1. Sc$_5$ZrRh$_6$ [C2/m], Pd-for-Rh substitution ($\mathrm{Pd_{Rh}}$) (next to 6 Sc and 2 Zr), substitution level 1/18: BEEF-vdW density of states within about 0.4 eV of the Fermi energy 0.581 states/eV per atom